DFT results

r²SCAN molecular dynamics run on monolayer MoS2 containing F_S substitutional defects at 1.4 nm⁻², recoil ejection of F from the surface, T = 0 K, cell area A = 1.40 nm², E_recoil = 5.063 eV, outward and ⊥ surface, F bound to 3 substrate Mo atoms, height −0.27 Å relative to the topmost atom, single trajectory (remark: the fragment may still share charge with the slab where its flight was stopped) finished: F restoring force (t = 7.73 fs) = 2.44 eV/Å, F restoring force (t = 16.59 fs) = 2.12 eV/Å, F restoring force (t = 25.3 fs) = 1.43 eV/Å, F restoring force (t = 37.49 fs) = 0.87 eV/Å, F restoring force (t = 51.49 fs) = 0.53 eV/Å, F restoring force (t = 64.27 fs) = 0.21 eV/Å